Pd7PtB4 (space group Cm) by r2SCAN meta-GGA → formation energy per atom -0.30 eV/atom
HfNb₂Se₅Te (space group Cm) by optB86b-vdW (remark: doubtful: it includes the strain energy of another functional's geometry) → formation energy per atom -0.91 eV/atom
LaGaSi₂ (space group P3̄m1) by DFT (PBEsol) → formation energy per atom -0.51 eV/atom
Ti₄CO (space group P2/m) by HSE06 hybrid DFT → formation energy per atom -1.35 eV/atom
CoAgSn₄ (space group P4/mmm) by DFT (PBEsol) → formation energy per atom -0.04 eV/atom
KNaAu2Se2 (space group Amm2) by vdW-DF → formation energy per atom -0.72 eV/atom
Ag₂CuAsS₄ (space group I4̄2m) by MACE-MPA-0 (machine-learned potential) → formation energy per atom -0.10 eV/atom
ordered Cd₀.₅Hg₀.₅S₀.₂₅Se₀.₇₅ (space group P3m1) by r²SCAN+D3(BJ) → formation energy per atom -0.49 eV/atom
Sc₂ZnO₄ (space group R3m) by DFT-LDA → formation energy per atom -3.18 eV/atom
Pb₂CuS₃ (space group Immm) by DFT-LDA → formation energy per atom -0.46 eV/atom
LaCuAs (space group P6₃/mmc) by r²SCAN+D3(BJ) → formation energy per atom -1.08 eV/atom
VRuCoSi₃ (space group R3m) by r²SCAN+rVV10 → formation energy per atom -0.33 eV/atom